Crystal & Space group & Case & Method & Remark & Result \\
\hline
Si(100)-p(2×2) (clean, buckled dimers) & - & band of the Si-Cl stretch of Cl bonded to Si (2 modes per cell) at the reacting site after the step HfCl3* → HfCl2* + Cl* (earlier: HfCl4 dissociates at its bond to Cl), 1.2 nm² cell & r2SCAN+rVV10 & the product may have lower forms & harmonic wavenumber (intensity-weighted mean) 532 cm-1 \\
Ru(0001)-(2×2)-O (hcp hollow, 1/4 ML) & - & band of the umbrella of CH3 bonded to In (2 modes per cell) at the reacting site after the step InMe3 → InMe2* + Me*, 1.0 nm² cell & r2SCAN+rVV10 & such values missed their lab check in r2SCAN+rVV10; the product may have lower forms & harmonic wavenumber (intensity-weighted mean) 1184 cm-1; harmonic wavenumber with D in place of H 912 cm-1 \\
α-cristobalite SiO$_{2}$(101) with a single-silanol density of 4.9 nm⁻² & - & band of the bend of OH bonded to Si (mixed with the Si-O stretch of OH bonded to Si; motion of the slab's own bonds; one mode per cell) at the reacting site before the step O-SiMe3* + SiH(NMe2)3 → O-SiH(NMe2)2* + SiMe3(NMe2) (earlier: SiMe3(NMe2) binds at O-H and loses NMe2 as HNMe2), 1.6 nm² cell & r2SCAN+rVV10 & such values missed their lab check in r2SCAN+rVV10 & harmonic wavenumber 980 cm-1 \\
bare Mo(110) & - & band of the Si-Cl stretch of Cl bonded to Si (mixed with the symmetric Mo-Si stretch of Si bonded to Cl and three Mo; one mode per cell) at the reacting site after the step SiH2Cl2 → SiH2Cl* + Cl*, 1.1 nm² cell & GGA-PBEsol & such values missed their lab check in r2SCAN+rVV10; the product may have lower forms & harmonic wavenumber 582 cm-1 \\
α-Al2O3 & R-3c & C on Al's site next to La on Al's site, charge 0, C1 symmetry, local vibrational mode: the highest of 3 & r2SCAN meta-GGA & its lab check passed, but had no case like this & harmonic wavenumber 1300 cm-1; harmonic wavenumber (¹³C in place of ¹²C at the defect's C) 1265 cm-1; harmonic wavenumber (¹⁸O in place of ¹⁶O at an O 1.33 Å from the defect's C) 1287 cm-1 \\
β-Si3N4(10-10) with 4.5 NH2 and 4.5 NH per nm² & - & band of the bend of NH bonded to Hf and Si (one mode per cell) at the reacting site after the step N-H* + HfCl4 → N-HfCl3* + HCl, 1.3 nm² cell & GGA-PBEsol & such values missed their lab check in r2SCAN+rVV10; the product may have lower forms & harmonic wavenumber 997 cm-1 \\
MgO & - & complex of an oxygen vacancy defect and boron at the magnesium position, charge +2, Cs symmetry, local vibrational mode: the 3rd highest of 4, mostly of atoms other than the defect's B & RPBE at r2SCAN's lattice & its lab check passed, but had no case like this & harmonic wavenumber 834 cm-1 \\
a-InGaZnO$_{4}$ (6.9 OH/nm²) & - & band of the antisymmetric Si-Cl stretch of Cl bonded to Si (3 modes per cell) at the reacting site before the step O-Si(SiCl3)Cl2* + H2O → O-Si(SiCl3)Cl(OH)* + HCl (earlier: Si2Cl6 binds at O-H and loses Cl as HCl; SiCl3 = trichlorosilyl), 1.2 nm² cell & GGA-PBEsol & such values missed their lab check in r2SCAN+rVV10; one small patch, and a learned potential made the glass & harmonic wavenumber (intensity-weighted mean) 560 cm-1 \\
a-HfO$_{2}$ (6.7 OH/nm²) & - & band of the O-H stretch of weakly hydrogen-bonded OH bonded to two Hf (the higher in wavenumber of 2 such; 2 modes per cell) at the reacting site before the step O-H* + O-HfCl3* → (O)2HfCl2* + HCl (earlier: HfCl4 binds at O-H and loses Cl as HCl), 1.2 nm² cell & GGA-PBEsol & such values missed their lab check in r2SCAN+rVV10; one small patch, and a learned potential made the glass & harmonic wavenumber (intensity-weighted mean) 3622 cm-1 \\
rhombohedral AlLaO$_{3}$ & - & complex of a hydrogen interstitial defect and silicon at the aluminum position, charge 0, C1 symmetry, local vibrational mode: the 2nd highest of 3 & PBEsol at r2SCAN's lattice & may depend on the cell's size and k-points & harmonic wavenumber 1279 cm-1 \\
AlN(10$\bar{1}$0) fully covered with Al–OH and N–H groups (one adsorbate per top-layer Al or N) & - & band of the bend of OH bonded to Al and Hf (the higher in wavenumber of 2 such; one mode per cell) at the reacting site after the step O-H* + HfCl4 → O-HfCl3* + HCl, 0.9 nm² cell & GGA-PBEsol & the product may have lower forms & harmonic wavenumber 1082 cm-1 \\
GaN & - & complex of interstitial nitrogen and silicon at the gallium position, charge +1, Cs symmetry, local vibrational mode: the 3rd highest of 11, mainly a stretch of N-Si & r2SCAN meta-GGA & - & harmonic wavenumber 832 cm-1; harmonic wavenumber (³⁰Si in place of ²⁸Si at the defect's Si) 825 cm-1; harmonic wavenumber (¹⁵N in place of ¹⁴N at an N 1.76 Å from the defect's Si) 815 cm-1 \\